formula & symmetry & theory & formation energy [eV/atom] \\
\hline
CsNa2CuAg2Sb2 & C2/m & r2SCAN+rVV10 & -0.3 \\
Ti2ON & I41/amd & DFT-r2SCAN & -2.3 \\
Nd2Rh2Al & Fdd2 & DFT-r2SCAN & -0.8 \\
AlTa3N4 & P63/mmc & DFT-r2SCAN & -1.4 \\